1. hexagonal La2O3 in P-3m1, Si on La's site next to Sr on La's site, charge +1, spin 1/2, about C1 symmetry, nucleus: La with 7 O at 2.35 to 2.70 Å, 2.7 Å from the atom with the most spin: DD-PBE0 on HSE06 geometries (remark: a lower, rearranged state exists; the isotropic part lacks core polarization) isotropic ¹³⁹La hyperfine coupling a -13.2 MHz, axial ¹³⁹La hyperfine coupling b (A∥ = a + 2b) -1.67 MHz